AlB5N6 (No. 155) (+1.6% uniaxial strain along [11-20], other dimensions held) was studied in PBE+D3(BJ), where its mean nearest-neighbour distance equals 1.495 Å, its min. B–1NN distance equals 1.419 Å and its distance from boron to the furthest atom in its first coordination sphere equals 1.532 Å.